First-principles data

When the 99Ru Mössbauer parameters of RuPt2Au (R-3m, no. 166) is calculated with DFT-r2SCAN, the isomer shift against Ru metal (Ru) is -0.25 mm/s, the quadrupole coupling (Ru) is 0.07 mm/s, the field gradient Vzz (Ru) is 0.96 ×10²¹ V/m² and the field gradient's asymmetry (Ru) is 0.00. We ran DFT-r2SCAN on the 99Ru Mössbauer parameters of LaRuZn4 (Cmmm, no. 65) and found that its isomer shift against Ru metal (Ru) is -0.31 mm/s, its quadrupole coupling (Ru) is 1.42 mm/s, its field gradient Vzz (Ru) is 18.3 ×10²¹ V/m² and its field gradient's asymmetry (Ru) is 0.47. When the 99Ru Mössbauer parameters of Mg2MoRu (P4mm, no. 99) is calculated with DFT-r2SCAN, the isomer shift against Ru metal (Ru) is -0.06 mm/s, the quadrupole coupling (Ru) is -0.29 mm/s, the field gradient Vzz (Ru) is -3.71 ×10²¹ V/m² and the field gradient's asymmetry (Ru) is 0.00. We ran DFT-r2SCAN on the 99Ru Mössbauer parameters of RuRhPt4 (P4/mmm, no. 123) and found that its isomer shift against Ru metal (Ru) is -0.25 mm/s, its quadrupole coupling (Ru) is -0.10 mm/s, its field gradient Vzz (Ru) is -1.23 ×10²¹ V/m² and its field gradient's asymmetry (Ru) is 0.00. We ran DFT-r2SCAN on the 99Ru Mössbauer parameters of Y6Mg23Ru (Fm-3m, no. 225) and found that its isomer shift against Ru metal (Ru) is 0.48 mm/s and its quadrupole coupling (Ru) is 0.00 mm/s. We ran r2SCAN+rVV10 on the 99Ru Mössbauer spectrum of CsRuH2Cl8 (C2/m) and found that its isomer shift against Ru metal (Ru) is -0.15 mm/s, its quadrupole coupling (Ru) is 0.11 mm/s, its field gradient Vzz (Ru) is 1.37 ×10²¹ V/m² and its field gradient's asymmetry (Ru) is 0.37. When the 99Ru Mössbauer parameters of Nb6RuPt (Pm-3, no. 200) is calculated with DFT-r2SCAN, the isomer shift against Ru metal (Ru) is 0.15 mm/s and the quadrupole coupling (Ru) is 0.00 mm/s. When the 99Ru Mössbauer parameters of HfRuSi (P-62m, no. 189) is calculated with DFT-r2SCAN, the isomer shift against Ru metal (Ru) is -0.23 mm/s, the quadrupole coupling (Ru) is 0.27 mm/s, the field gradient Vzz (Ru) is 3.47 ×10²¹ V/m² and the field gradient's asymmetry (Ru) is 0.19. When the 99Ru Mössbauer spectrum of NbRuRhGe (I-4m2) is calculated with DFT-r2SCAN, the isomer shift against Ru metal (Ru) is -0.40 mm/s, the quadrupole coupling (Ru) is -0.08 mm/s, the field gradient Vzz (Ru) is -1.01 ×10²¹ V/m² and the field gradient's asymmetry (Ru) is 0.00. When the 99Ru Mössbauer parameters of Lu3Ru (Pnma, no. 62) is calculated with DFT-r2SCAN, the isomer shift against Ru metal (Ru) is 0.29 mm/s, the quadrupole coupling (Ru) is 0.39 mm/s, the field gradient Vzz (Ru) is 5.00 ×10²¹ V/m² and the field gradient's asymmetry (Ru) is 0.00. We ran DFT-r2SCAN on the 99Ru Mössbauer spectrum of CrRu2Zn (P4/mmm) and found that its isomer shift against Ru metal (Ru) is -0.19 mm/s, its quadrupole coupling (Ru) is 0.00 mm/s, its field gradient Vzz (Ru) is 0.037 ×10²¹ V/m² and its field gradient's asymmetry (Ru) is 0.00. We ran DFT-r2SCAN on the 99Ru Mössbauer parameters of Ta4Mn3Ru (Pmmm, no. 47) and found that its isomer shift against Ru metal (Ru) is 0.11 mm/s, its quadrupole coupling (Ru) is 0.26 mm/s, its field gradient Vzz (Ru) is 3.32 ×10²¹ V/m² and its field gradient's asymmetry (Ru) is 0.34. We ran DFT-r2SCAN on the 99Ru Mössbauer spectrum of MgHfRuPt (F-43m) and found that its isomer shift against Ru metal (Ru) is -0.39 mm/s and its quadrupole coupling (Ru) is 0.00 mm/s. We ran DFT-r2SCAN on the 99Ru Mössbauer parameters of ZrRuPtIn (I-4m2, no. 119) and found that its isomer shift against Ru metal (Ru) is -0.50 mm/s, its quadrupole coupling (Ru) is 0.07 mm/s, its field gradient Vzz (Ru) is 0.93 ×10²¹ V/m² and its field gradient's asymmetry (Ru) is 0.00. When the 99Ru Mössbauer spectrum of RaMg2RuH8 (P42/mmc) is calculated with DFT-r2SCAN, the isomer shift against Ru metal (Ru) is -0.19 mm/s, the quadrupole coupling (Ru) is -0.62 mm/s, the field gradient Vzz (Ru) is -8.04 ×10²¹ V/m² and the field gradient's asymmetry (Ru) is 0.00. When the 99Ru Mössbauer parameters of Sr2CuRuO6 (I4/m, no. 87) is calculated with DFT-r2SCAN, the isomer shift against Ru metal (Ru) is 0.25 mm/s, the quadrupole coupling (Ru) is -0.38 mm/s, the field gradient Vzz (Ru) is -4.96 ×10²¹ V/m² and the field gradient's asymmetry (Ru) is 0.00.